Computed values

Calculations on CaPtSn in P4/nmm, #129 with r2SCAN yield a density of 8.007 g/cm³, a mean distance to the nearest neighbour of 2.856 Å, a lattice constant a of 4.630 Å, a lattice constant c of 6.846 Å and a mean distance from the Pt site to its 4 nearest neighbours of 2.731 Å.